DFT results

PtB in P6_3/mmc, (10-11) face | r2SCAN | specific surface energy: 0.36 J m⁻²
BaMg2N2 in P-3m1, (01-12) face | r2SCAN | specific surface energy: 0.67 J m⁻²